DFT results

At the HISS level, a Ga dangling bond with two As and one O back-bond near the Al$_{2}$O$_{3}$/cation-terminated In$_{0.5}$Ga$_{0.5}$As(001) interface (0.5 Å into the In0.5Ga0.5As from interface 1, the upper cation-terminated (001) face of In0.5Ga0.5As against Al2O3, total charge +1, reaction: Ga-H + H in a bond of the channel → bare Ga + H2) (remark: one path at one site in one model; the bonds that change differ from those named; not checked against measurements) shows an E$_{TS}$ relative to isolated DB⁰ + H$_{2}$(g) + h⁺ at the In$_{0.5}$Ga$_{0.5}$As VBM of 0.16 eV.